First-principles data

When monoclinic MnFeCl6 (space group C2/m, #12) is calculated with r2SCAN+U+rVV10, the volume is 22.3 A^3/atom.
When FeGaO3 (space group P1) is calculated with r2SCAN+U, the volume is 10.5 A^3/atom.
When C14H16BrNO4 (space group P21) is calculated with r2SCAN+rVV10, the volume is 9.6 A^3/atom.
When tetragonal CaY3Pd4 (space group P4/mmm, #123) is calculated with DFT (r2SCAN), the volume is 21.4 A^3/atom.